At the r2SCAN meta-GGA level, the (010) surface plane of orthorhombic ZrSrSe3 (Pnma) (thickness t = 5.9 Å) shows an IP of 6.1 eV.
At the DFT (PBEsol) level, an Al substitutional on Ga (12-fold site) in tetragonal Ga5PtU (P4/mmm) (with 20% aluminum) (remark: not the ground state) shows a cell length a of 4.307 Å, a c of 6.678 Å, a mean distance between the dopant and its 12 nearest neighbours of 2.946 Å and a ΔV_atom/V_atom of -0.140 %.
According to DFT (PBEsol), trigonal Ag2PtMg6 (P-3m1) (remark: without LO-TO splitting) has a highest optical phonon frequency at Γ of 290 cm-1.
At the HISS level, a (100) surface slab of CuAuRb2Te2 (thickness: approx. 8 Å, indexing: ordered cell, substitution: Tl for outermost Rb) shows an absorptance of the freestanding film at 589 nm of 9.000 % and an absorptance of the freestanding film at 193 nm of 7.898 %.
At the r2SCAN meta-GGA level, a Pt substitutional on Pd (site 1 of 3) in tetragonal Ga3Pd4Ca2Si (P-4m2) (with 12.5% platinum) shows an electronic density of states near the Fermi level (within about 0.4 eV) of 0.475 states/eV per atom.
According to r2SCAN meta-GGA, the (100) surface of Sr2CoOsO6 (I4/m) (8.2 Å film) has a calculated Eg of 0.0 eV.
At the DFT (PBEsol) level, a neutral As vacancy (site 1 of 5) in Ga6As5Sb (P3m1) (36-atom cell) shows an avg. 1NN radial relaxation around the defect (+ outward, − inward) of -0.574 Å and a maximum displacement of a host atom from its unrelaxed position of 2.028 Å.
At the N12 level, neutral S on the Mn site (6-fold site) in rhombohedral Mn3Y3S8 (R-3m) (28-atom supercell) (remark: not the ground state) shows an electronic density of states near the Fermi level (within about 0.4 eV) of 0.254 states/eV per atom, a near-EF spin polarization of -25.65 %, a total magnetic moment per cell of 24.04 Bohr magnetons and a largest local spin magnetic moment μ_spin of 4.112 Bohr magnetons.
According to DFT (PBEsol), a Hf substitutional on Y in trigonal ZnRh2Y3Mg3 (P31m) (site fraction 1/9) has an electronic density of states near the Fermi level (within about 0.4 eV) of 0.657 states/eV per atom.
At the r2SCAN meta-GGA level, a neutral Al monovacancy in tetragonal Al4CoRh2 (P4/mmm) (28-atom supercell) shows an avg. 1NN radial relaxation around the defect (+ outward, − inward) of -0.014 Å and a maximum displacement of a host atom from its unrelaxed position of 0.056 Å.
According to MACE-MPA-0+D3(BJ) (machine-learned potential), Ge substituting for S (3-fold site) in chalcostibite CuSbS2 (Pnma) (1 in 16) has a ΔE_sub of 1.6 eV.
At the HSE06 hybrid DFT level, an In substitutional on Tl in pyrochlore Pt2Tl2O7 (site fraction 1/8) shows a calculated largest eigenvalue gap in the neighborhood of the Fermi level of 2.068 eV and a calculated energy of the lowest unoccupied state relative to the highest occupied state of 2.068 eV.